First-principles data

[TASK] CuInW2O8 in C2/c, #15: calculated difference between the minimum direct gap and the fundamental gap with the TASK functional = 0.05 eV
[r2SCAN+rVV10] monoclinic Ni3Sn4(001)/tetragonal PbTiO3(100) interface: d_min (film–substrate) = 1.95 Å, interface dipole potential = 0.673 eV
[r2SCAN+rVV10] orthorhombic NiGe(001)/stannite Ag2ZnSnS4(001) interface (remark: this method failed a lab check: work of separation): work of interfacial separation = 1.04 J/m²
[r2SCAN+rVV10] fcc Au(100)/NaCl-type ThGe(100) interface: work of interfacial separation = 2.42 J/m², d_min (film–substrate) = 2.48 Å, work function difference (film minus the substrate) = 1.29 eV
[r2SCAN+rVV10] rhombohedral GeTe(11-20)/cubic C(110) interface: d_min (film–substrate) = 2.05 Å
[r2SCAN+rVV10 with HSE06 band edges] perovskite Ti3AlN(100) on top of cubic AlSb(100) (remark: this method failed a lab check: a barrier's change between two metals on one substrate): ΦBn = 0.970 eV, ΦBp = 0.584 eV
[HSE] perovskite GdGaO3: calculated lowest direct bandgap = 5.73 eV, calculated energy gap including spin-orbit interaction = 5.71 eV
[HSE06 + SOC] GaAs0.875Sb0.125/In0.125Al0.125Ga0.75As heterojunction, coherently strained to (001)-oriented GaAs: conduction band discontinuity ΔEc (positive if higher in the second layer) = 0.00426 eV, valence band discontinuity ΔEv (positive if higher in the first layer) = 0.219 eV, calculated bandgap of the first layer = 1.06 eV, calculated bandgap of the second layer = 1.28 eV
[r2SCAN+rVV10] tetragonal Mo3B2(100)/tetragonal TiSb2(110) interface: work of interfacial separation = 3.41 J/m², d_min (film–substrate) = 2.26 Å, work function difference (film minus the substrate) = -1.02 eV
[r2SCAN+rVV10 with HSE06 band edges] cubic SrO(100) covered by rock-salt KF(100): valence band discontinuity ΔEv (positive if higher in the film) = -3.92 eV, conduction band discontinuity ΔEc (positive if higher in the film) = -0.298 eV
[r2SCAN+rVV10] SrAs2O6 in P-31m, #162: bulk modulus = 130 GPa
[r2SCAN+rVV10 with HSE06 band edges] NaCl-type ErAs(100) on top of anti-Ruddlesden–Popper Ca4Bi2O(001) (remark: this method failed a lab check: a barrier's change between two metals on one substrate; 4f levels left out): ΦBn = 1.07 eV, ΦBp = -0.145 eV
[r²SCAN] Ni4Ga3Ge in R3, #146: magnetic moment = 0.00 μB/atom
[r2SCAN+rVV10] α-Ti3AlC2(0001)/trigonal SiO2(10-10) interface: d_min (film–substrate) = 2.00 Å
[r2SCAN+rVV10 with HSE06 band edges] trigonal Ti2O(01-11) on top of cubic InP(110) (remark: this method failed a lab check: a barrier's change between two metals on one substrate): ΦBn = 0.285 eV, ΦBp = 1.10 eV
[r2SCAN+rVV10] Fm-3m Cu(100) on Pnnm CrB4(101): work of interfacial separation = 3.26 J/m², d_min (film–substrate) = 2.09 Å, work function difference (film minus the substrate) = -0.688 eV
[r2SCAN+rVV10 with HSE06 band edges] tetragonal Cu2HgGeS4(001) covered by defect chalcopyrite ZnIn2Se4(100): valence band discontinuity ΔEv (positive if higher in the film) = -1.73 eV, conduction band discontinuity ΔEc (positive if higher in the film) = -1.00 eV
[r2SCAN+rVV10] Mo(110)/Ta-terminated TaN(0001) (tungsten carbide type) stack: work of separation (WoS) = 6.42 J/m², Wad (capped at 2γ_metal) = 6.42 J/m², Young's contact angle = 25.1 °, interface distance d_int = 2.38 Å
[r2SCAN+rVV10] HfO2(011) [Pbca]/monoclinic ZrS3(001) interface: work of interfacial separation = 0.455 J/m², d_min (film–substrate) = 2.82 Å, interface dipole potential = 0.676 eV
[r2SCAN+rVV10 with HSE06 band edges] trigonal SiO2(01-11) covered by cubic SnTe(100): valence band discontinuity ΔEv (positive if higher in the film) = 4.50 eV, conduction band discontinuity ΔEc (positive if higher in the film) = -3.11 eV
[r2SCAN+rVV10] orthorhombic Cu2CdGeS4(110)/hexagonal ZnO(10-10) interface: work of interfacial separation = 0.622 J/m², d_min (film–substrate) = 2.08 Å, interface dipole potential = -0.132 eV
[r2SCAN+rVV10] monolayer BN stacked on monolayer MoO3 (remark: unreliable, as it has next to no gap): E_bind = 12.4 meV Å⁻², vertical distance between the layers = 2.91 Å, interface dipole energy = -1.12 eV
[r2SCAN with HSE06 band edges] AgY gate electrode on a-HfO2 (remark: a learned potential made the glass; doubtful): ΦBp = 4.52 eV
[r2SCAN+rVV10] tetragonal Nb4N5(100)/hexagonal InN(0001)A interface: d_min (film–substrate) = 1.87 Å, interface dipole potential = -1.18 eV